HSE06 hybrid DFT run on As1 In1 O6 Si1 in P2/m finished: computed VBM–CBM gap = 4.4 eV
DD-RSH-CAM with spin-orbit coupling run on Al1 Mg1 O4 Rh1 in Imma finished: computed VBM–CBM gap = 5.3 eV
G0W0 with spin-orbit coupling run on Bi2 Cs3 Nb1 O12 V2 in Cc finished: computed VBM–CBM gap = 5.0 eV
r2SCAN meta-GGA run on Mg2SnSiN4 in I-42m finished: computed VBM–CBM gap = 1.8 eV
r2SCAN meta-GGA run on Hf1 N4 Ta1 Ti2 in P63/mmc finished: computed VBM–CBM gap = 0.0 eV
HSE06 hybrid DFT run on olivine-type Ca2GeS4 finished: computed VBM–CBM gap = 3.7 eV
HSE06 hybrid DFT run on tungsten dioxide in Pmn21 finished: computed VBM–CBM gap = 1.5 eV
HSE06 hybrid DFT run on Cs1 Dy3 Se5 in Pnma (remark: 4f levels left out) finished: computed VBM–CBM gap = 2.0 eV
HSE06 hybrid DFT run on Al3 Nb1 O6 in P63/mmc finished: computed VBM–CBM gap = 2.5 eV
HSE06 hybrid DFT run on cuspidine-type Nd4Ga2O9 (remark: 4f levels left out) finished: computed VBM–CBM gap = 5.2 eV
HSE06 hybrid DFT run on P1 Sr1 in P-62m finished: computed VBM–CBM gap = 1.1 eV
r2SCAN+rVV10 run on Ga1 Ir1 Mo1 in F-43m finished: computed VBM–CBM gap = 0.0 eV